## Pd2NiSn (Fm-3m)
SevenNet-0 (machine-learned potential) results
remark: doubtful: the cell is unstable against strain in DFT
C11: 135.3 GPa
C12: 153.0 GPa
C44: 40.55 GPa